Calculated properties

We ran HSE on the (110) surface of Zr5RuFe4 in P4/mmm (8.9 Å film) (remark: doubtful: it includes the strain energy of another functional's geometry) and found that its surface energy is 1.75 J/m^2.
We ran vdW-DF-cx on Pt_Au in AuCu4Sn3 in Pmm2 (1 in 4) and found that its density of states within about 0.4 eV of the Fermi energy is 0.408 states/eV per atom.
When C_S (site 3 of 3) in hexagonal Ga2S3 in P6_1 (1 in 18) is calculated with r²SCAN, the unit-cell parameter a is 6.466 Å, the cell length c is 18.07 Å, the mean dopant–neighbour distance over the 2 closest atoms is 1.917 Å and the ΔV/V (per-atom volumes) is -0.628 %.
We ran HSE on SrPb2C3O9 in C2 and found that its computed energy gap is 5.04 eV.
We ran TASK on Vac_O (q = 0) (site 2 of 3) in NiSe2O5 in C2/c (32-atom cell) and found that its total magnetization of the cell is 0.001 Bohr magnetons and its maximum local spin moment is 1.737 Bohr magnetons.
We ran PBEsol+DMFT on Sn_Si in Sr3VSi2O8 in P-3m1 (1 in 6) and found that its largest lasting magnetic moment of any d shell in the paramagnetic regime is 2.919 Bohr magnetons and its max. instantaneous d moment is 2.995 Bohr magnetons.
We ran r²SCAN on Au_i (q = 0) in AuAsTe4 in C2/m (36-atom cell) and found that its maximum atomic displacement in the host lattice is 0.639 Å.
When Pb_Sb in AmSb in R-3m (1 in 14) is calculated with r²SCAN, the density of states within about 0.4 eV of the Fermi energy is 1.828 states/eV per atom, the total magnetization of the cell is 0.000 Bohr magnetons and the maximum local spin moment is 6.527 Bohr magnetons.
When Cd_B in LiBC in P6_3/mmc (1 in 18) is calculated with rSCAN (remark: doubtful: it includes the strain energy of another functional's geometry), the substitutional energy is 8.75 eV.
When Ag substituting for Zr in ZrGeO4 in C2/c (1 in 4) is calculated with HSE, the computed widest band gap in the vicinity of the Fermi level is 4.037 eV, the computed HOMO-LUMO gap is 0.959 eV, the total magnetization of the cell is 1 Bohr magnetons and the maximum local spin moment is 0.303 Bohr magnetons.
We ran SCAN+rVV10 on Vac_S (q = 0) (site 1 of 4) in Sn3PtS4Se4 in Pm (24-atom cell, from the pure elements) (remark: doubtful: it includes the strain energy of another functional's geometry) and found that its energy of formation is 1.64 eV.
When Ag4CuIn in Cm is calculated with OFR2, the density of states within about 0.4 eV of the Fermi energy is 0.290 states/eV per atom.